Computed values

We ran DSH on trigonal Ga2AlBP4 in P3m1, #156 (+1.5% biaxial strain in the (10-10) plane) and found that its computed smallest direct gap is 1.386 eV.
We ran DFT-PBEsol on orthorhombic ordered Mg0.6Zn0.2Cd0.2 in Imm2, #44 (at 2 GPa) and found that its lowest optical phonon at the zone centre (negative if imaginary) is 50.80 cm⁻¹.